Li2Mg2Si4O11 in P-1 / DFT (r2SCAN) / mean vibrational wavenumber of the Li sublattice: 325 cm⁻¹ / mean vibrational wavenumber of the Mg sublattice: 299 cm⁻¹ / mean vibrational wavenumber of the Si sublattice: 601 cm⁻¹ / mean vibrational wavenumber of the O sublattice: 517 cm⁻¹
Al$_5$C$_3$N in P6$_3$mc, hexagonal / DFT (r2SCAN) / mean vibrational wavenumber of the Al sublattice: 377 cm⁻¹ / mean vibrational wavenumber of the C sublattice: 646 cm⁻¹ / mean vibrational wavenumber of the N sublattice: 535 cm⁻¹
TiV2O6 in Cm / r²SCAN+U / mean vibrational wavenumber of the Ti sublattice: 295 cm⁻¹ / mean vibrational wavenumber of the V sublattice: 318 cm⁻¹ / mean vibrational wavenumber of the O sublattice: 452 cm⁻¹
SrAl$_2$(P$_2$O$_7$)$_2$ in P$\bar{1}$, triclinic / DFT (r2SCAN) / mean vibrational wavenumber of the Sr sublattice: 112 cm⁻¹ / mean vibrational wavenumber of the Al sublattice: 414 cm⁻¹ / mean vibrational wavenumber of the P sublattice: 661 cm⁻¹ / mean vibrational wavenumber of the O sublattice: 550 cm⁻¹
rock-salt TaC in Fm-3m / DFT (r2SCAN) / mean vibrational wavenumber of the Ta sublattice: 136 cm⁻¹ / mean vibrational wavenumber of the C sublattice: 605 cm⁻¹
CaHfO3 in R-3 / DFT (r2SCAN) / mean vibrational wavenumber of the Ca sublattice: 230 cm⁻¹ / mean vibrational wavenumber of the Hf sublattice: 164 cm⁻¹ / mean vibrational wavenumber of the O sublattice: 429 cm⁻¹
MgZnSe2 in R3m / r²SCAN+rVV10 / mean vibrational wavenumber of the Mg sublattice: 264 cm⁻¹ / mean vibrational wavenumber of the Zn sublattice: 139 cm⁻¹ / mean vibrational wavenumber of the Se sublattice: 148 cm⁻¹
sodium hexafluorostannate in P4$_2$/mnm, tetragonal / DFT (r2SCAN) / mean vibrational wavenumber of the Na sublattice: 201 cm⁻¹ / mean vibrational wavenumber of the Sn sublattice: 217 cm⁻¹ / mean vibrational wavenumber of the F sublattice: 292 cm⁻¹
chalcopyrite beryllium silicon nitride / DFT (r2SCAN) / mean vibrational wavenumber of the Be sublattice: 623 cm⁻¹ / mean vibrational wavenumber of the Si sublattice: 548 cm⁻¹ / mean vibrational wavenumber of the N sublattice: 684 cm⁻¹
CsAgO in I4/mmm / r²SCAN+rVV10 / mean vibrational wavenumber of the Cs sublattice: 66 cm⁻¹ / mean vibrational wavenumber of the Ag sublattice: 116 cm⁻¹ / mean vibrational wavenumber of the O sublattice: 359 cm⁻¹
Gd$_3$CCl$_3$ in I4$_1$32, cubic / DFT (r2SCAN) / first moment of the normalized phonon density of states: 179 cm⁻¹ / Debye characteristic temperature from the first moment of the phonon spectrum: 343 K / width of the widest forbidden frequency range between phonon bands: 103 cm⁻¹ / zero-point vibrational energy (ZPVE): 33.2 meV atom⁻¹ / specific heat capacity at constant volume c$_V$ (T = 298 K): 0.275 J/g·K
iseite (Mn$_2$Mo$_3$O$_8$) / r²SCAN+U / mean vibrational wavenumber of the Mn sublattice: 199 cm⁻¹ / mean vibrational wavenumber of the Mo sublattice: 275 cm⁻¹ / mean vibrational wavenumber of the O sublattice: 465 cm⁻¹
GaS in P-6m2 / r²SCAN+rVV10 / mean vibrational wavenumber of the Ga sublattice: 177 cm⁻¹ / mean vibrational wavenumber of the S sublattice: 267 cm⁻¹
PrGaO3 in Pnma / DFT (r2SCAN) / mean vibrational wavenumber of the Pr sublattice: 138 cm⁻¹ / mean vibrational wavenumber of the Ga sublattice: 242 cm⁻¹ / mean vibrational wavenumber of the O sublattice: 415 cm⁻¹
Ba2AuScO6 in Fm-3m / DFT (r2SCAN) / mean vibrational wavenumber of the Ba sublattice: 112 cm⁻¹ / mean vibrational wavenumber of the Au sublattice: 207 cm⁻¹ / mean vibrational wavenumber of the Sc sublattice: 264 cm⁻¹ / mean vibrational wavenumber of the O sublattice: 385 cm⁻¹
BaBiGaO$_4$ in P2$_1$/m, monoclinic / DFT (r2SCAN) / mean vibrational wavenumber of the Ba sublattice: 94 cm⁻¹ / mean vibrational wavenumber of the Bi sublattice: 107 cm⁻¹ / mean vibrational wavenumber of the Ga sublattice: 248 cm⁻¹ / mean vibrational wavenumber of the O sublattice: 386 cm⁻¹